DD-RSH-CAM predicts that Bi3 Br2 I1 Sr6 [#12] (biaxially strained by +3% in the (001) plane) has a computed bandgap energy of 1.69 eV.